According to r2SCAN, Sr2F5 in Ibam has a net magnetic moment μ of 0.14 Bohr magnetons per atom.
At the r2SCAN level, Ga3FeSc2 in P63/mmc shows a net magnetic moment μ of 0.00 Bohr magnetons per atom.